Calculated properties

Q: What does r2SCAN give for the (110) surface of La3IrPt (C2/m) (8.2 Å film)?
A: The surface energy γ is 1.0 J/m2.

Task: estimate the HSE03 result for a (100)-oriented surface of AuCu2NiSn2 intermetallic (C2/m, No. 12) (13.0 Å thick layer) (remark: doubtful: it includes the strain energy of another functional's geometry).
Answer: surface energy γ 0.9 J/m2

Q: What does r2SCAN+D3(BJ)-ATM give for a (010)-oriented surface of LaYPt2 intermetallic (Amm2, No. 38) (5.7 Å thick layer)?
A: The surface energy γ is 1.5 J/m2.

Q: What does SevenNet-0 (machine-learned potential) give for a (10-10)-oriented surface of Fe6SiGe2 (P-62m, No. 189) (16.7 Å thick layer)?
A: The surface energy γ is 1.5 J/m2.

Task: estimate the r2SCAN result for a (100)-oriented surface of CsCNSe (Pnma, No. 62) (8.1 Å thick layer).
Answer: surface energy γ 0.1 J/m2

Task: estimate the MS-B86bl result for a (110)-oriented surface of gold tin antimonide (Au3Sn2Sb) (C2/c, No. 15) (13.1 Å thick layer) (remark: doubtful: it includes the strain energy of another functional's geometry).
Answer: surface energy γ 0.7 J/m2

Q: What does r2SCAN+SOC give for a (101)-oriented surface of YCu4Al2 intermetallic (I4/mmm, No. 139) (11.9 Å thick layer) (remark: doubtful: it includes the strain energy of another functional's geometry)?
A: The surface energy γ is 1.6 J/m2.

Q: What does PET-OMat-S (machine-learned potential) give for a (110)-oriented surface of YScZnIn intermetallic (F-43m, No. 216) (5.0 Å thick layer)?
A: The surface energy γ is 1.0 J/m2.

Task: estimate the r2SCAN+D3(BJ)-ATM result for a (10-10)-oriented surface of hafnium gallium antimonide (Hf6GaSb2) (P-62m, No. 189) (13.0 Å thick layer).
Answer: surface energy γ 1.9 J/m2

Q: What does HSE06 give for a (11-20)-oriented surface of vanadium molybdenum chromium nitride (VMo2CrN4) (P3m1, No. 156) (6.9 Å thick layer) (remark: doubtful: it includes the strain energy of another functional's geometry)?
A: The surface energy γ is 3.0 J/m2.

Q: What does r2SCAN give for a (100)-oriented surface of Pt2AgZn2 intermetallic (P4/mbm, No. 127) (11.0 Å thick layer)?
A: The surface energy γ is 1.6 J/m2.

Q: What does r2SCAN+rVV10 give for a (110)-oriented surface of CoPtCuAl5 intermetallic (P4mm, No. 99) (8.0 Å thick layer) (remark: doubtful: it includes the strain energy of another functional's geometry)?
A: The surface energy γ is 1.7 J/m2.

Q: What does PBEsol give for a (101)-oriented surface of Sc3Au2Cu intermetallic (P4/mmm, No. 123) (12.6 Å thick layer)?
A: The surface energy γ is 1.6 J/m2.

Q: What does HISS give for a (10-11)-oriented surface of Nb3W2Mo2 intermetallic (R-3m, No. 166) (3.8 Å thick layer) (remark: doubtful: it includes the strain energy of another functional's geometry)?
A: The surface energy γ is 3.6 J/m2.

Q: What does r2SCAN+rVV10 give for a (110)-oriented surface of MnRh2Al intermetallic (Fm-3m, No. 225) (8.4 Å thick layer)?
A: The surface energy γ is 2.5 J/m2.

Task: estimate the WC result for a (010)-oriented surface of magnesium manganese fluoride (MgMnF4) (C2/c, No. 15) (10.8 Å thick layer) (remark: doubtful: it includes the strain energy of another functional's geometry).
Answer: surface energy γ 0.5 J/m2

Q: What does HSE06 give for a (100)-oriented surface of ordered TiTa0.5Nb0.5N2 (I4/mmm, No. 139) (8.6 Å thick layer) (remark: doubtful: it includes the strain energy of another functional's geometry)?
A: The surface energy γ is 1.3 J/m2.

Task: estimate the MACE-MPA-0 (machine-learned potential) result for a (101)-oriented surface of ordered Ba2As0.5P0.5 (P4/mmm, No. 123) (13.2 Å thick layer).
Answer: surface energy γ 0.2 J/m2

Task: estimate the r2SCAN+SOC result for a (10-10)-oriented surface of scandium hafnium nitride (ScHf2N3) (P-3m1, No. 164) (13.7 Å thick layer) (remark: doubtful: it includes the strain energy of another functional's geometry).
Answer: surface energy γ 3.1 J/m2

Q: What does PBEsol give for a (11-20)-oriented surface of IrRh2Pt intermetallic (R-3m, No. 166) (5.4 Å thick layer)?
A: The surface energy γ is 2.9 J/m2.

Q: What does PBEsol give for a (11-20)-oriented surface of YNi4ZnSn2 intermetallic (R-3m, No. 166) (6.3 Å thick layer)?
A: The surface energy γ is 1.5 J/m2.

Q: What does PBEsol give for a (110)-oriented surface of barium scandium copper telluride (BaScCuTe3) (P21/m, No. 11) (7.6 Å thick layer)?
A: The surface energy γ is 0.4 J/m2.

Task: estimate the r2SCAN result for a (11-20)-oriented surface of ordered Hf0.5Zr0.5N (P63/mmc, No. 194) (6.3 Å thick layer).
Answer: surface energy γ 2.7 J/m2

Task: estimate the HSE06 result for a (100)-oriented surface of Cs2SnBr4I2 (I4/mmm, No. 139) (7.9 Å thick layer).
Answer: surface energy γ 0.1 J/m2